rhombohedral KNaSn<sub>2</sub>Cl<sub>6</sub> (R3), neutral sodium-on-tin antisite (3-fold site), 30-atom cell
functional: DFT-LDA
remark: doubtful: the moment doesn't fit the electron count, so bands are partly filled on this k-mesh
total magnetic moment per cell: 0.556 μ_B
maximum site-projected spin moment: 0.165 μ_B

ZrAlMoN3 (I4mm), S substituting for N (next to 4 Al, 1 Mo and 1 Zr), 6.67% S
functional: r2SCAN meta-GGA
lattice parameter a: 3.092 Å
lattice constant c: 13.34 Å
average nearest-neighbor distance at the 6-coordinate dopant site: 2.435 Å
change in average atomic volume: 3.621 %

orthorhombic ZrCoSi(0 1 0) slab (Pnma), 3.8 Å film
functional: HSE06 hybrid DFT
electron work function: 4.0 eV

rhombohedral Sc<sub>3</sub>C(11-20) slab (R-3m), 8.2 Å film
functional: GGA-PBEsol
DOS near E<sub>F</sub> (about ±0.2 eV): 1.248 states/eV per atom

rhombohedral MgSc<sub>4</sub>Ir<sub>2</sub>Cu (R-3m), neutral copper-on-magnesium antisite, 32-atom cell
functional: r2SCAN meta-GGA
DOS near E<sub>F</sub> (about ±0.4 eV): 0.605 states/eV per atom

tetragonal MgZnO<sub>2</sub> (I-42d), neutral missing oxygen atom, under +0.75% of biaxial strain in the (001) plane, 32-atom cell
functional: WC
calculated largest E<sub>g</sub> near the Fermi energy: 1.607 eV
calculated energy separation between the highest filled and lowest empty states: 1.607 eV
expt.: Mg0.5Zn0.5O (alloy): band gap 4.5 eV (film)

tetragonal Rb<sub>2</sub>Sc<sub>2</sub>Bi<sub>2</sub>Se (I4/mmm)
functional: r2SCAN meta-GGA
lattice parameter a: 5.115 Å
lattice constant c: 18.76 Å

cubic TiMoCoAl (F-43m), tungsten incorporated on the molybdenum sublattice, 1 in 8
functional: r2SCAN meta-GGA
lattice parameter a: 6.137 Å
average nearest-neighbor distance at the 8-coordinate dopant site: 2.655 Å
change in average atomic volume: 0.002 %

pseudo-hollandite TlCr<sub>5</sub>Se<sub>8</sub>, neutral interstitial thallium, 28-atom cell
functional: r2SCAN meta-GGA
largest displacement of a host atom: 1.407 Å

monoclinic BeV<sub>2</sub>O<sub>6</sub> (C2), neutral interstitial beryllium, 36-atom cell
functional: GGA-PBEsol
total magnetic moment per cell: 2 μ_B

cubic MgLa<sub>2</sub>Zn(1 1 0) slab (Fm-3m), 8.0 Å film
functional: HSE06 hybrid DFT
remark: doubtful: it includes the strain energy of another functional's geometry
E<sub>surf</sub>: 0.8 J m-2

monoclinic MnRh<sub>3</sub>Pt (P2<sub>1</sub>/m)
functional: r2SCAN meta-GGA
remark: not the ground state
magnetic moment per atom: 0.6 μ_B/atom

hexagonal BaPd<sub>2</sub>Ga(11-20) slab (P6<sub>3</sub>/mmc), 8.8 Å film
functional: r2SCAN meta-GGA
E<sub>surf</sub>: 0.8 J m-2

monoclinic Mg<sub>5</sub>MnS<sub>6</sub> (C2/m), selenium incorporated on the sulfur sublattice (site 1 of 2), 16.7% Se
functional: LDA+U
total magnetic moment per cell: 5 μ_B
maximum site-projected spin moment: 4.521 μ_B

Be3N2 (P63/mmc)
functional: r²SCAN+D3(BJ)-ATM
E<sub>form</sub>: -1.2 eV/atom
expt.: formation enthalpy -571.1 kJ/mol (hexagonal, 298.15 K)

orthorhombic SnSi<sub>5</sub>C<sub>4</sub>Ge<sub>2</sub> (Pmm2)
functional: r2SCAN meta-GGA
DOS near E<sub>F</sub> (about ±0.4 eV): 0.105 states/eV per atom